pristine RuO₂(110), ordered monolayer of the thiol C4H10S (R-SH → RS* + H*, R = butyl, H* on a surface anion), areal density 5.1 nm⁻², 2-molecule supercell by rev-vdW-DF2 (remark: r2SCAN+rVV10's magnetism here may be an artefact; without spin, though the layer may be magnetic) => number of gauche bonds in the tails 0 per cell, mean number of bonds to the surface 1 per molecule, mean bond length from the molecule's S to the surface's Ru 2.32 Å
amorphous In-Ga oxide (In:Ga = 1:2), O atom (bonded to 1 In and 2 Ga; 3.01 Å from the defect) at an O vacancy (charge +2; the missing O was bonded to 3 Ga; nearest metals Ga at 2.1 Å, Ga at 2.4 Å, Ga at 2.5 Å, In at 3.2 Å and Ga at 3.3 Å) by HSE06 on r²SCAN geometries (remark: such values missed their lab check; a learned potential made the glass) => quadrupole coupling C_Q of ¹⁷O 4.61 MHz
aqueous [Mn(C2H3N3)2(H2O)4]²⁺, octahedral, sextet, ligand bound by 2 ring N, protonated at ring N ×2; ligand, in any protonation state: 1,2,4-triazole by ωB97M-V/SMD//B3LYP-D4 with no outer waters => HOMO energy -9.445 eV, LUMO energy (may be a diffuse state) 0.443 eV, continuum solvation energy -770.2 kJ/mol, dipole moment (about the center of mass) 10.22 D
clean TiN(100) surface, C atom (in C4H10N; bonded to 3 H and C; one of 2 alike) of the adsorbed product of the step SiH2(NEt2)2 → SiH2(NEt2)* + NEt2*, surface concentration Γ = 0.86 nm⁻² by r²SCAN ΔSCF on r²SCAN+rVV10 geometries (remark: its lab check passed, but had no case like this; the program warned about the relaxation's electronic state; the product may have lower forms; the hole is probably overscreened in this small cell) => core-level C 1s binding energy (from the Fermi level, calibrated to one measured line) 285.83 eV
gaseous TeMePh⁻, doublet, in loosely held pieces, anion of: methyl(phenyl)tellurium by ωB97X-D3(BJ) (remark: the ion is at best metastable) => Hirshfeld charge on the Te atom -0.56 e, Hirshfeld spin population on the Te atom 0.00
wurtzite-phase Al₀.₇₅Y₀.₂₅N (0001) layer between two grounded B-terminated ZrB₂ (0001) contacts, t = 8 cation layers, ordered zigzag chains of minority cations, ZrB₂ (AlB₂ type) strained to film, monodomain, abrupt interfaces by LDA on r²SCAN+rVV10 geometries (remark: the same calculation in HSE06 missed its lab check; the electrode is strained by up to 5.6%) => electron barrier (interface that the polarization points away from) 0.79 eV, electron barrier (interface that the polarization points toward) 1.73 eV, hole barrier (interface that the polarization points away from) 1.99 eV, hole barrier (interface that the polarization points toward) 1.05 eV
amorphous indium gallium zinc oxide with an atomic ratio of In:Ga:Zn = 1:1:2, In atom (bonded to 4 O; 3.97 Å from the defect) at an O vacancy (charge 0; the missing O was bonded to 2 In and 1 Ga; nearest metals Ga at 1.5 Å, In at 1.7 Å, In at 2.2 Å, Ga at 3.3 Å and Ga at 3.5 Å) by HSE06 on r²SCAN geometries (remark: such values missed their lab check, which had only other elements; a learned potential made the glass) => quadrupole coupling C_Q of ¹¹⁵In 289 MHz
amorphous indium gallium zinc oxide with an atomic ratio of In:Ga:Zn = 5:1:3, In atom (bonded to 5 O; 3.00 Å from the defect) at an O vacancy (charge +2; the missing O was bonded to 3 In and 1 Zn; nearest metals Zn at 2.2 Å, In at 2.4 Å, In at 2.5 Å, In at 2.6 Å and In at 3.0 Å) by DFT-r2SCAN (remark: not checked against measurements; a learned potential made the glass; without the cell's charged background, about 0.2 eV higher per unit of positive charge; with the core hole its sign may differ) => initial-state In 1s binding-energy shift (relative to its element's mean in the defect-free film) 0.29 eV, initial-state In 1s binding-energy shift (relative to the same atom without the defect) -0.03 eV